compound	system	method	principal component of A(¹⁴N) with the smallest absolute value [MHz]	¹⁴N principal hyperfine coupling constant (middle by magnitude) [MHz]	A(¹⁴N) principal value (largest in magnitude) [MHz]	core polarisation term of the ¹⁴N isotropic HFCC [MHz]
hexagonal boron nitride	Mg_B–V_N complex, at the measured lattice, charge +1, spin 1/2, about Cs symmetry, nucleus: N with 2 B at 1.42 Å and 1 Mg at 1.98 Å, with the most spin, mean of 2 alike	HSE06	22.5	24.0	86.9	-20.8